Within r²SCAN+rVV10, the reaction HfCp(OMe)3 → C8H13HfO3* + H* (by C-H scission; HfCp(OMe)3 = (cyclopentadienyl)trimethoxohafnium) on bare Ru(0001) (1.01 nm² cell) (remark: crowded by its periodic images) is found to have a q_Bader of the reacting Ru atom at the transition state of 0.07 e, a q_Bader of the reacting C atom at the transition state of -0.27 e and a q_Bader of the reacting H atom at the transition state of -0.01 e.